Relaxed structures from a DFT study of these cases:
- tricarbonyl(trimethylenemethane)ruthenium adsorbed on a full inhibitor layer of butanethiol (bound by BuSH → C4H9S* + H*; 0.8 per nm²) on bare amorphous HfO2
- the reaction [C4H9S]* + Ru(tmm)(CO)3 → [C4H9S]Ru(tmm)(CO)2* + CO (Ru(tmm)(CO)3 = tricarbonyl(trimethylenemethane)ruthenium) at a full inhibitor layer of butanethiol (bound by BuSH → C4H9S* + H*; 0.8 per nm²) on bare amorphous HfO2
- the reaction Ru(tmm)(CO)3 → Ru(tmm)(CO)2* + CO (Ru(tmm)(CO)3 = tricarbonyl(trimethylenemethane)ruthenium) at a full inhibitor layer of butanethiol (bound by BuSH → C4H9S* + H*; 0.8 per nm²) on bare amorphous HfO2

They can include metastable forms and reference structures, such as a clean host or a free molecule. Learned potentials proposed many of the starting structures, and made any amorphous part.

A slab (C11H22Hf28O62RuS), relaxed in r2SCAN+rVV10 with the first 49 atoms held:
125
Lattice="11.0452 0 0 -0.3012 10.8186 0 0 0 30" pbc="T T F"
H 3.936 6.808 6
O 4.147 7.473 6.655
H 0.503 1.544 7.021
H 2.618 3.776 7.005
O 1.034 0.885 7.479
O 1.971 3.436 7.627
H 6.892 8.544 7.691
O 1.544 9.102 7.87
O 9.528 8.735 8.066
Hf 3.057 7.979 8.209
H 4.377 10.627 8.22
O 2.018 6.307 8.3
O 4.565 9.685 8.312
O 6.901 8.257 8.61
Hf -0.088 9.996 8.559
O 10.165 4.413 8.75
Hf 2.333 1.742 8.914
O 4.261 1.958 8.916
Hf 1.026 4.792 8.981
H 6.879 6.044 8.958
O 9.872 0.572 9.287
O 6.962 5.309 9.578
O 7.571 2.533 9.751
Hf 8.725 8.243 9.782
O 1.72 0.124 9.932
Hf 5.617 9.168 10.042
O 1.548 3.061 10.13
Hf 8.717 4.309 10.109
O 3.958 7.954 10.117
Hf 5.618 2.347 10.356
O 9.403 6.454 10.389
O 10.53 9.066 10.431
O 5.564 0.263 10.567
Hf 8.797 1.012 10.78
O 7.66 9.826 10.836
O 0.983 5.385 10.872
O 5.046 4.194 10.951
O 6.887 7.56 10.973
O 9.74 2.813 11.216
Hf 6.206 5.764 11.69
O 1.466 8.172 11.661
Hf 0.733 10.249 11.7
Hf -0.152 6.857 11.828
Hf 0.517 3.438 11.92
O 7.726 4.499 11.956
O 4.279 2.079 12.061
O 6.846 1.814 12.203
Hf 3.387 7.977 12.179
O 5.192 9.052 12.168
O 9.954 0.185 12.269
O 4.165 6.124 12.341
O 0.996 1.498 12.367
O 2.808 10.175 12.544
O 10.306 5.043 12.592
Hf 5.146 0.294 12.653
Hf 4 3.948 12.756
O 9.395 8.085 12.822
Hf 7.377 8.725 12.758
O 2.037 4.114 13.18
O 6.754 6.89 13.418
Hf 7.467 3.107 13.618
O 6.669 10.456 13.597
O 5.755 4.403 13.669
O 0.456 9.925 13.712
O 0.457 6.86 13.928
Hf 10.747 1.042 14.007
O -0.064 3.131 14.202
O 3.057 8.119 14.262
O 8.769 1.666 14.357
O 4.398 0.267 14.519
O 3.795 2.913 14.638
Hf 10.38 5.165 14.575
O 8.39 4.709 14.687
Hf 10.248 8.556 14.778
Hf 2.266 10.077 14.755
O 7.912 8.679 14.94
O 1.544 1.227 15.09
Hf 1.896 3.265 15.072
O 6.329 2.388 15.157
Hf 7.573 6.535 15.2
Hf 7.656 10.808 15.29
O 9.678 10.451 15.403
O 3.473 5.319 15.505
Hf 2.084 6.799 15.501
O 9.56 6.786 15.651
Hf 5.117 4.189 15.791
O 0.925 4.997 15.792
O 0.98 8.64 15.804
Hf 4.998 1.135 16.244
O 6.332 5.679 16.386
O 6.562 0.052 16.668
O 3.106 10.571 16.704
O 4.726 2.864 17.2
O 8.861 1.465 17.334
O 1.841 2.961 17.432
H 5.395 7.941 17.367
H 2.934 9.9 17.389
H 7.893 8.158 17.689
H 8.751 5.089 17.885
H 10.465 5.78 17.929
S 2.524 7.509 17.864
C 9.445 2.113 18.08
H 4.287 5.855 18.14
C 0.951 3.089 18.166
C 9.696 5.188 18.41
C 5.211 7.79 18.436
C 4.052 6.819 18.596
H 6.694 6.289 18.829
C 7.681 8.203 18.765
H 4.92 8.771 18.831
H 7.48 9.252 18.995
C 6.49 7.323 19.122
Ru 10.457 3.242 19.227
H 8.591 7.9 19.286
H 3.845 6.638 19.655
C 9.692 5.086 19.835
H 7.788 4.046 19.877
H 0.732 5.655 19.978
H 6.346 7.322 20.208
C 8.746 4.159 20.371
C -0.056 5.066 20.433
C 10.923 1.93 20.563
O 0.144 1.173 21.373
H 8.77 3.938 21.43
H 0.028 4.872 21.495

A slab (C11H22Hf28O62RuS), relaxed in r2SCAN+rVV10 with the first 49 atoms held:
125
Lattice="11.0452 0 0 -0.3012 10.8186 0 0 0 30" pbc="T T F"
H 3.936 6.808 6
O 4.147 7.473 6.655
H 0.503 1.544 7.021
H 2.618 3.776 7.005
O 1.034 0.885 7.479
O 1.971 3.436 7.627
H 6.892 8.544 7.691
O 1.544 9.102 7.87
O 9.528 8.735 8.066
Hf 3.057 7.979 8.209
H 4.377 10.627 8.22
O 2.018 6.307 8.3
O 4.565 9.685 8.312
O 6.901 8.257 8.61
Hf -0.088 9.996 8.559
O 10.165 4.413 8.75
Hf 2.333 1.742 8.914
O 4.261 1.958 8.916
Hf 1.026 4.792 8.981
H 6.879 6.044 8.958
O 9.872 0.572 9.287
O 6.962 5.309 9.578
O 7.571 2.533 9.751
Hf 8.725 8.243 9.782
O 1.72 0.124 9.932
Hf 5.617 9.168 10.042
O 1.548 3.061 10.13
Hf 8.717 4.309 10.109
O 3.958 7.954 10.117
Hf 5.618 2.347 10.356
O 9.403 6.454 10.389
O 10.53 9.066 10.431
O 5.564 0.263 10.567
Hf 8.797 1.012 10.78
O 7.66 9.826 10.836
O 0.983 5.385 10.872
O 5.046 4.194 10.951
O 6.887 7.56 10.973
O 9.74 2.813 11.216
Hf 6.206 5.764 11.69
O 1.466 8.172 11.661
Hf 0.733 10.249 11.7
Hf -0.152 6.857 11.828
Hf 0.517 3.438 11.92
O 7.726 4.499 11.956
O 4.279 2.079 12.061
O 6.846 1.814 12.203
Hf 3.387 7.977 12.179
O 5.192 9.052 12.168
O 9.939 0.188 12.285
O 4.161 6.127 12.336
O 0.988 1.495 12.365
O 10.312 5.044 12.598
O 2.811 10.187 12.554
Hf 5.141 0.295 12.651
Hf 7.381 8.715 12.749
Hf 3.989 3.952 12.753
O 9.4 8.085 12.817
O 2.026 4.119 13.179
O 6.758 6.887 13.418
Hf 7.461 3.112 13.62
O 6.669 10.447 13.582
O 5.752 4.41 13.656
O 0.458 9.925 13.713
O 0.456 6.873 13.93
Hf 10.752 1.045 14.013
O -0.062 3.127 14.213
O 3.058 8.125 14.255
O 8.761 1.662 14.395
O 4.431 0.273 14.534
O 3.783 2.925 14.618
Hf 10.39 5.171 14.582
O 8.397 4.708 14.677
Hf 10.261 8.547 14.779
Hf 2.28 10.092 14.757
O 7.928 8.67 14.927
O 1.557 1.213 15.08
Hf 1.893 3.269 15.087
O 6.308 2.429 15.16
Hf 7.579 6.52 15.2
Hf 7.675 10.771 15.259
O 9.691 10.455 15.43
O 3.474 5.328 15.486
Hf 2.098 6.809 15.507
O 9.565 6.783 15.658
Hf 5.105 4.189 15.785
O 0.936 5.012 15.79
O 0.991 8.652 15.81
Hf 5.042 1.14 16.262
O 6.32 5.675 16.368
O 6.689 0.166 16.711
O 3.146 10.576 16.71
O 4.666 2.854 17.185
H 5.525 7.975 17.296
O 1.711 2.897 17.371
H 3.025 9.852 17.358
H -0.267 10.523 17.531
H 8.033 8.202 17.632
S 2.649 7.586 17.824
H 4.395 5.928 18.134
C 1.512 2.229 18.3
C 5.343 7.859 18.371
C 0.056 10.213 18.517
H 9.593 1.351 18.604
C 4.175 6.906 18.563
H 0.684 9.33 18.555
C 7.816 8.257 18.707
H 5.07 8.853 18.738
H 6.812 6.349 18.8
H 7.626 9.309 18.932
C 6.616 7.391 19.068
H 8.721 7.948 19.233
C 9.967 1.023 19.567
H 3.97 6.76 19.627
Ru 1.162 1.097 19.74
C 10.315 10.57 19.653
O 4.051 0.094 19.922
C 2.971 0.463 19.877
H 6.462 7.414 20.153
H 9.447 1.409 20.434
C -0.134 10.274 20.918
H 0.474 9.383 21.006
C 1.245 2.394 21.162
H 10.422 10.617 21.821
O 1.262 3.161 22.007

A slab (C11H22Hf28O62RuS), relaxed in r2SCAN+rVV10 with the first 49 atoms held:
125
Lattice="11.0452 0 0 -0.3012 10.8186 0 0 0 30" pbc="T T F"
H 3.936 6.808 6
O 4.147 7.473 6.655
H 0.503 1.544 7.021
H 2.618 3.776 7.005
O 1.034 0.885 7.479
O 1.971 3.436 7.627
H 6.892 8.544 7.691
O 1.544 9.102 7.87
O 9.528 8.735 8.066
Hf 3.057 7.979 8.209
H 4.377 10.627 8.22
O 2.018 6.307 8.3
O 4.565 9.685 8.312
O 6.901 8.257 8.61
Hf -0.088 9.996 8.559
O 10.165 4.413 8.75
Hf 2.333 1.742 8.914
O 4.261 1.958 8.916
Hf 1.026 4.792 8.981
H 6.879 6.044 8.958
O 9.872 0.572 9.287
O 6.962 5.309 9.578
O 7.571 2.533 9.751
Hf 8.725 8.243 9.782
O 1.72 0.124 9.932
Hf 5.617 9.168 10.042
O 1.548 3.061 10.13
Hf 8.717 4.309 10.109
O 3.958 7.954 10.117
Hf 5.618 2.347 10.356
O 9.403 6.454 10.389
O 10.53 9.066 10.431
O 5.564 0.263 10.567
Hf 8.797 1.012 10.78
O 7.66 9.826 10.836
O 0.983 5.385 10.872
O 5.046 4.194 10.951
O 6.887 7.56 10.973
O 9.74 2.813 11.216
Hf 6.206 5.764 11.69
O 1.466 8.172 11.661
Hf 0.733 10.249 11.7
Hf -0.152 6.857 11.828
Hf 0.517 3.438 11.92
O 7.726 4.499 11.956
O 4.279 2.079 12.061
O 6.846 1.814 12.203
Hf 3.387 7.977 12.179
O 5.192 9.052 12.168
O 9.936 0.188 12.284
O 4.16 6.125 12.334
O 0.987 1.494 12.362
O 2.812 10.184 12.547
O 10.309 5.044 12.592
Hf 5.142 0.293 12.651
Hf 3.995 3.951 12.753
O 9.398 8.084 12.824
Hf 7.382 8.718 12.751
O 2.032 4.112 13.18
O 6.759 6.89 13.417
Hf 7.463 3.112 13.622
O 6.671 10.447 13.592
O 5.752 4.416 13.653
O 0.46 9.924 13.709
O 0.46 6.863 13.931
Hf 10.744 1.042 14.011
O -0.068 3.127 14.201
O 3.056 8.126 14.259
O 8.754 1.661 14.408
O 4.421 0.275 14.527
O 3.791 2.916 14.635
Hf 10.386 5.165 14.574
O 8.394 4.714 14.673
Hf 10.264 8.553 14.786
Hf 2.277 10.087 14.757
O 7.919 8.666 14.947
O 1.55 1.219 15.076
Hf 1.892 3.262 15.075
O 6.312 2.453 15.164
Hf 7.581 6.532 15.2
Hf 7.669 10.768 15.278
O 9.69 10.45 15.406
O 3.464 5.329 15.473
Hf 2.083 6.804 15.504
O 9.572 6.782 15.659
Hf 5.107 4.213 15.783
O 0.925 4.991 15.797
O 0.991 8.656 15.806
Hf 5.015 1.172 16.244
O 6.316 5.7 16.37
O 6.639 0.172 16.693
O 3.135 10.587 16.705
O 4.7 2.89 17.196
H 9.705 4.807 17.321
O 1.761 2.879 17.406
H 2.963 9.926 17.399
H 8.244 3.695 17.54
H 5.428 7.833 17.507
S 2.536 7.52 17.852
H 7.905 7.892 17.887
C 9.119 4.168 17.971
C 0.861 2.845 18.139
H 4.188 5.761 18.139
O 9.254 0.164 18.214
C 9.693 1.146 18.602
C 3.987 6.719 18.623
C 5.206 7.624 18.559
H 6.58 6.003 18.868
C 7.686 7.849 18.962
H 4.966 8.591 19.017
Ru 10.389 2.819 19.235
H -0.051 5.609 19.189
C 6.436 7.024 19.232
H 7.559 8.882 19.292
C 9.141 4.485 19.366
H 8.569 7.438 19.453
H 3.72 6.506 19.662
H 7.594 3.043 19.84
C 10.393 4.984 19.84
C 8.485 3.538 20.208
H 6.266 6.955 20.313
C 0.171 2.138 20.835
H 10.525 5.133 20.905
H 8.566 3.65 21.282
O 0.657 1.761 21.797

A slab (C11H22Hf28O62RuS), relaxed in r2SCAN+rVV10 with the first 49 atoms held:
125
Lattice="11.0452 0 0 -0.3012 10.8186 0 0 0 30" pbc="T T F"
H 3.936 6.808 6
O 4.147 7.473 6.655
H 0.503 1.544 7.021
H 2.618 3.776 7.005
O 1.034 0.885 7.479
O 1.971 3.436 7.627
H 6.892 8.544 7.691
O 1.544 9.102 7.87
O 9.528 8.735 8.066
Hf 3.057 7.979 8.209
H 4.377 10.627 8.22
O 2.018 6.307 8.3
O 4.565 9.685 8.312
O 6.901 8.257 8.61
Hf -0.088 9.996 8.559
O 10.165 4.413 8.75
Hf 2.333 1.742 8.914
O 4.261 1.958 8.916
Hf 1.026 4.792 8.981
H 6.879 6.044 8.958
O 9.872 0.572 9.287
O 6.962 5.309 9.578
O 7.571 2.533 9.751
Hf 8.725 8.243 9.782
O 1.72 0.124 9.932
Hf 5.617 9.168 10.042
O 1.548 3.061 10.13
Hf 8.717 4.309 10.109
O 3.958 7.954 10.117
Hf 5.618 2.347 10.356
O 9.403 6.454 10.389
O 10.53 9.066 10.431
O 5.564 0.263 10.567
Hf 8.797 1.012 10.78
O 7.66 9.826 10.836
O 0.983 5.385 10.872
O 5.046 4.194 10.951
O 6.887 7.56 10.973
O 9.74 2.813 11.216
Hf 6.206 5.764 11.69
O 1.466 8.172 11.661
Hf 0.733 10.249 11.7
Hf -0.152 6.857 11.828
Hf 0.517 3.438 11.92
O 7.726 4.499 11.956
O 4.279 2.079 12.061
O 6.846 1.814 12.203
Hf 3.387 7.977 12.179
O 5.192 9.052 12.168
O 9.94 0.183 12.281
O 4.16 6.124 12.331
O 0.985 1.495 12.363
O 2.815 10.194 12.547
O 10.323 5.047 12.608
Hf 5.137 0.287 12.653
Hf 7.389 8.713 12.741
Hf 3.996 3.95 12.752
O 9.41 8.08 12.817
O 2.036 4.097 13.182
O 6.762 6.884 13.416
Hf 7.467 3.111 13.629
O 6.68 10.445 13.56
O 5.757 4.412 13.651
O 0.464 9.929 13.709
O 0.476 6.863 13.938
Hf 10.74 1.041 14.011
O -0.068 3.126 14.203
O 3.063 8.146 14.247
O 8.751 1.66 14.384
O 4.433 0.283 14.542
Hf 10.414 5.171 14.596
O 3.796 2.927 14.653
O 8.415 4.717 14.662
Hf 10.274 8.558 14.785
Hf 2.278 10.097 14.762
O 7.94 8.665 14.912
O 1.546 1.222 15.071
Hf 1.887 3.248 15.064
O 6.325 2.484 15.225
Hf 7.609 6.534 15.189
Hf 7.67 10.756 15.247
O 3.53 5.402 15.41
O 9.696 10.453 15.417
Hf 2.119 6.829 15.501
O 9.587 6.785 15.666
Hf 5.13 4.258 15.754
O 0.975 4.975 15.808
O 0.996 8.664 15.803
Hf 5.006 1.173 16.273
O 6.36 5.693 16.37
O 6.57 0.042 16.572
O 3.073 10.664 16.705
H 5.606 8.111 17.033
O 4.59 2.975 17.194
H 2.944 9.98 17.392
O 1.731 2.723 17.486
H 8.132 8.797 17.544
S 2.717 7.667 17.769
H 4.538 6.102 17.996
C 5.449 8.064 18.118
O 8.3 1.669 18.328
C 4.322 7.085 18.414
H 5.133 9.066 18.41
C 7.185 1.88 18.545
C 1.724 2.267 18.524
H 7.105 6.743 18.535
C 7.849 8.763 18.603
C 6.752 7.732 18.841
H 7.519 9.765 18.878
Ru 5.46 2.371 19.106
H 5.763 5.184 19.248
H 8.752 8.527 19.168
C 4.632 0.703 19.371
H 4.197 6.971 19.495
H 3.513 4.332 19.836
C 6.188 4.365 19.807
O 3.859 10.553 19.786
H 6.552 7.664 19.917
H 7.257 4.408 19.981
C 3.991 3.528 20.386
C 5.367 3.658 20.732
H 3.348 2.919 21.009
C 5.975 2.451 21.224
H 7.039 2.453 21.423
H 5.385 1.787 21.846

A slab (C10H22Hf28O61RuS), relaxed in r2SCAN+rVV10 with the first 49 atoms held:
123
Lattice="11.0452 0 0 -0.3012 10.8186 0 0 0 30" pbc="T T F"
H 3.936 6.808 6
O 4.147 7.473 6.655
H 0.503 1.544 7.021
H 2.618 3.776 7.005
O 1.034 0.885 7.479
O 1.971 3.436 7.627
H 6.892 8.544 7.691
O 1.544 9.102 7.87
O 9.528 8.735 8.066
Hf 3.057 7.979 8.209
H 4.377 10.627 8.22
O 2.018 6.307 8.3
O 4.565 9.685 8.312
O 6.901 8.257 8.61
Hf -0.088 9.996 8.559
O 10.165 4.413 8.75
Hf 2.333 1.742 8.914
O 4.261 1.958 8.916
Hf 1.026 4.792 8.981
H 6.879 6.044 8.958
O 9.872 0.572 9.287
O 6.962 5.309 9.578
O 7.571 2.533 9.751
Hf 8.725 8.243 9.782
O 1.72 0.124 9.932
Hf 5.617 9.168 10.042
O 1.548 3.061 10.13
Hf 8.717 4.309 10.109
O 3.958 7.954 10.117
Hf 5.618 2.347 10.356
O 9.403 6.454 10.389
O 10.53 9.066 10.431
O 5.564 0.263 10.567
Hf 8.797 1.012 10.78
O 7.66 9.826 10.836
O 0.983 5.385 10.872
O 5.046 4.194 10.951
O 6.887 7.56 10.973
O 9.74 2.813 11.216
Hf 6.206 5.764 11.69
O 1.466 8.172 11.661
Hf 0.733 10.249 11.7
Hf -0.152 6.857 11.828
Hf 0.517 3.438 11.92
O 7.726 4.499 11.956
O 4.279 2.079 12.061
O 6.846 1.814 12.203
Hf 3.387 7.977 12.179
O 5.192 9.052 12.168
O 9.947 0.19 12.28
O 4.163 6.127 12.33
O 0.998 1.497 12.374
O 2.815 10.188 12.543
O 10.322 5.052 12.611
Hf 5.135 0.288 12.652
Hf 4.003 3.955 12.745
Hf 7.388 8.713 12.744
O 9.415 8.082 12.819
O 2.038 4.111 13.167
O 6.764 6.883 13.415
Hf 7.462 3.11 13.634
O 5.76 4.414 13.648
O 6.679 10.445 13.561
O 0.466 9.938 13.715
O 0.481 6.852 13.948
Hf 10.74 1.043 14.019
O -0.068 3.13 14.177
O 3.061 8.145 14.251
O 8.749 1.661 14.388
O 4.42 0.288 14.535
O 3.803 2.926 14.621
Hf 10.412 5.164 14.602
O 8.416 4.714 14.663
Hf 10.271 8.557 14.788
Hf 2.277 10.089 14.765
O 7.937 8.662 14.912
Hf 1.898 3.259 15.024
O 1.536 1.247 15.113
O 6.317 2.49 15.238
Hf 7.605 6.53 15.191
Hf 7.664 10.755 15.253
O 3.518 5.392 15.378
O 9.692 10.448 15.415
Hf 2.116 6.824 15.5
O 9.585 6.782 15.667
Hf 5.116 4.249 15.755
O 0.976 4.938 15.825
O 0.993 8.66 15.802
Hf 4.985 1.165 16.274
O 6.351 5.684 16.364
O 6.541 0.015 16.55
O 3.081 10.631 16.695
H 5.596 8.096 17.009
O 4.502 2.967 17.172
H 2.929 9.965 17.395
H 8.122 8.842 17.543
S 2.708 7.651 17.769
H 4.534 6.092 17.989
O 8.333 1.736 18.087
C 5.44 8.06 18.094
C 7.23 1.939 18.371
C 4.32 7.076 18.403
H 5.114 9.062 18.373
H 7.121 6.771 18.521
C 7.823 8.806 18.598
C 6.746 7.752 18.825
H 7.468 9.802 18.865
Ru 5.532 2.39 19.038
H 5.766 5.205 19.216
H 8.723 8.591 19.176
C 4.721 0.718 19.334
H 4.202 6.967 19.485
C 6.24 4.389 19.736
O 3.961 10.572 19.774
H 3.568 4.253 19.882
H 7.314 4.461 19.86
H 6.539 7.678 19.898
C 4.102 3.471 20.409
C 5.487 3.644 20.691
H 3.512 2.827 21.049
C 6.161 2.448 21.125
H 7.234 2.483 21.267
H 5.628 1.752 21.763

A slab (C11H22Hf28O62RuS), relaxed in r2SCAN+rVV10 with the first 49 atoms held:
125
Lattice="11.0452 0 0 -0.3012 10.8186 0 0 0 30" pbc="T T F"
H 3.936 6.808 6
O 4.147 7.473 6.655
H 0.503 1.544 7.021
H 2.618 3.776 7.005
O 1.034 0.885 7.479
O 1.971 3.436 7.627
H 6.892 8.544 7.691
O 1.544 9.102 7.87
O 9.528 8.735 8.066
Hf 3.057 7.979 8.209
H 4.377 10.627 8.22
O 2.018 6.307 8.3
O 4.565 9.685 8.312
O 6.901 8.257 8.61
Hf -0.088 9.996 8.559
O 10.165 4.413 8.75
Hf 2.333 1.742 8.914
O 4.261 1.958 8.916
Hf 1.026 4.792 8.981
H 6.879 6.044 8.958
O 9.872 0.572 9.287
O 6.962 5.309 9.578
O 7.571 2.533 9.751
Hf 8.725 8.243 9.782
O 1.72 0.124 9.932
Hf 5.617 9.168 10.042
O 1.548 3.061 10.13
Hf 8.717 4.309 10.109
O 3.958 7.954 10.117
Hf 5.618 2.347 10.356
O 9.403 6.454 10.389
O 10.53 9.066 10.431
O 5.564 0.263 10.567
Hf 8.797 1.012 10.78
O 7.66 9.826 10.836
O 0.983 5.385 10.872
O 5.046 4.194 10.951
O 6.887 7.56 10.973
O 9.74 2.813 11.216
Hf 6.206 5.764 11.69
O 1.466 8.172 11.661
Hf 0.733 10.249 11.7
Hf -0.152 6.857 11.828
Hf 0.517 3.438 11.92
O 7.726 4.499 11.956
O 4.279 2.079 12.061
O 6.846 1.814 12.203
Hf 3.387 7.977 12.179
O 5.192 9.052 12.168
O 9.927 0.173 12.284
O 4.153 6.126 12.327
O 0.976 1.485 12.361
O 10.309 5.046 12.591
O 2.81 10.189 12.554
Hf 5.143 0.293 12.654
Hf 7.385 8.716 12.748
Hf 3.988 3.954 12.758
O 9.405 8.079 12.827
O 2.029 4.088 13.178
O 6.761 6.889 13.418
Hf 7.463 3.12 13.615
O 5.752 4.428 13.649
O 6.668 10.442 13.586
O 0.458 9.908 13.708
O 0.476 6.873 13.926
Hf 10.722 1.029 14.001
O -0.087 3.109 14.2
O 3.063 8.133 14.267
O 8.74 1.65 14.394
O 4.439 0.262 14.542
Hf 10.396 5.162 14.565
O 3.777 2.95 14.668
O 8.405 4.709 14.674
Hf 10.271 8.555 14.785
Hf 2.285 10.089 14.751
O 7.936 8.668 14.926
O 1.526 1.174 15.062
Hf 1.863 3.184 15.093
O 6.305 2.482 15.15
Hf 7.604 6.533 15.196
Hf 7.665 10.765 15.269
O 9.69 10.452 15.428
O 3.57 5.477 15.471
Hf 2.079 6.796 15.496
O 9.592 6.782 15.642
O 0.985 5 15.703
Hf 5.125 4.267 15.792
O 1.025 8.654 15.824
Hf 5.034 1.237 16.235
O 6.373 5.711 16.4
O 6.656 0.216 16.685
O 3.126 10.66 16.694
O 4.708 2.939 17.194
H 5.254 7.928 17.155
O 1.724 2.971 17.324
H 7.841 8.41 17.533
H 2.602 10.528 17.49
H 9.647 5.095 18.046
C 1.548 3.872 18.086
S 2.374 7.096 18.094
H 4.442 5.848 18.246
H 10.17 6.855 18.158
C 5.096 7.909 18.24
C -0.212 9.721 18.179
O 0.511 10.55 18.432
H 4.704 8.893 18.518
C 10.197 5.86 18.584
C 4.109 6.822 18.612
C 7.555 8.556 18.583
H 7.287 9.609 18.693
H 6.701 6.599 18.807
C 6.41 7.639 18.977
H 8.444 8.354 19.182
Ru 1.206 5.218 19.251
H 4.052 6.752 19.7
H 10.076 3.557 19.909
C 10.363 5.71 19.994
H 6.227 7.737 20.053
H 0.157 7.691 20.252
C 10.596 4.358 20.421
C 2.601 4.769 20.45
C 0.13 6.68 20.639
O 3.396 4.446 21.213
H 10.835 4.175 21.461
H 0.376 6.549 21.685

A slab (C10H22Hf28O61RuS), relaxed in r2SCAN+rVV10 with the first 49 atoms held:
123
Lattice="11.0452 0 0 -0.3012 10.8186 0 0 0 30" pbc="T T F"
H 3.936 6.808 6
O 4.147 7.473 6.655
H 0.503 1.544 7.021
H 2.618 3.776 7.005
O 1.034 0.885 7.479
O 1.971 3.436 7.627
H 6.892 8.544 7.691
O 1.544 9.102 7.87
O 9.528 8.735 8.066
Hf 3.057 7.979 8.209
H 4.377 10.627 8.22
O 2.018 6.307 8.3
O 4.565 9.685 8.312
O 6.901 8.257 8.61
Hf -0.088 9.996 8.559
O 10.165 4.413 8.75
Hf 2.333 1.742 8.914
O 4.261 1.958 8.916
Hf 1.026 4.792 8.981
H 6.879 6.044 8.958
O 9.872 0.572 9.287
O 6.962 5.309 9.578
O 7.571 2.533 9.751
Hf 8.725 8.243 9.782
O 1.72 0.124 9.932
Hf 5.617 9.168 10.042
O 1.548 3.061 10.13
Hf 8.717 4.309 10.109
O 3.958 7.954 10.117
Hf 5.618 2.347 10.356
O 9.403 6.454 10.389
O 10.53 9.066 10.431
O 5.564 0.263 10.567
Hf 8.797 1.012 10.78
O 7.66 9.826 10.836
O 0.983 5.385 10.872
O 5.046 4.194 10.951
O 6.887 7.56 10.973
O 9.74 2.813 11.216
Hf 6.206 5.764 11.69
O 1.466 8.172 11.661
Hf 0.733 10.249 11.7
Hf -0.152 6.857 11.828
Hf 0.517 3.438 11.92
O 7.726 4.499 11.956
O 4.279 2.079 12.061
O 6.846 1.814 12.203
Hf 3.387 7.977 12.179
O 5.192 9.052 12.168
O 9.931 0.176 12.285
O 4.154 6.126 12.331
O 0.979 1.487 12.366
O 10.309 5.044 12.589
O 2.811 10.186 12.554
Hf 5.14 0.293 12.654
Hf 7.383 8.717 12.748
Hf 3.988 3.954 12.759
O 9.402 8.08 12.823
O 2.029 4.09 13.18
O 6.756 6.89 13.415
Hf 7.465 3.117 13.614
O 6.664 10.443 13.588
O 5.754 4.423 13.65
O 0.461 9.91 13.713
O 0.472 6.878 13.92
Hf 10.728 1.031 14.008
O -0.083 3.113 14.208
O 3.061 8.132 14.268
O 8.745 1.65 14.394
O 4.424 0.272 14.54
Hf 10.399 5.167 14.562
O 3.777 2.947 14.665
O 8.407 4.708 14.67
Hf 10.273 8.552 14.783
Hf 2.281 10.088 14.759
O 7.93 8.665 14.924
O 1.531 1.184 15.077
O 6.305 2.468 15.146
Hf 1.868 3.198 15.099
Hf 7.601 6.528 15.188
Hf 7.667 10.764 15.268
O 9.688 10.447 15.427
O 3.567 5.456 15.469
Hf 2.098 6.803 15.503
O 9.586 6.782 15.643
O 0.983 5.017 15.707
Hf 5.129 4.252 15.789
O 1.014 8.642 15.836
Hf 5.034 1.221 16.238
O 6.375 5.7 16.395
O 6.658 0.211 16.686
O 3.141 10.616 16.695
H 5.465 8.08 17.092
O 4.72 2.925 17.196
O 1.78 3.06 17.348
H 8.063 8.642 17.508
H 2.699 10.325 17.499
S 2.589 7.25 18.048
C 1.677 3.997 18.08
H 9.838 5.33 18.072
H 4.66 5.998 18.19
H 10.41 7.073 18.157
C 5.318 8.056 18.179
H 4.93 9.041 18.459
C 10.419 6.082 18.594
C 4.328 6.97 18.555
C 7.764 8.75 18.557
H 6.951 6.761 18.708
H 7.465 9.789 18.702
C 6.637 7.79 18.909
Ru 1.417 5.383 19.223
H 8.649 8.552 19.165
H 4.273 6.906 19.644
H 10.253 3.795 19.943
C 10.608 5.941 20.003
H 6.448 7.845 19.987
H 0.467 7.897 20.227
C 10.808 4.585 20.435
C 2.834 4.902 20.385
C 0.416 6.89 20.623
O 3.644 4.567 21.126
H 0.02 4.403 21.471
H 0.68 6.758 21.665
